DFT results

CsCaHClF in Pmmm by DFT-PBEsol (remark: doubtful: the cell and its end members may not have kept one structure) => energy of mixing from CsCaHF2 and CsCaHCl2 in the P4/mmm structure 45.33 meV/atom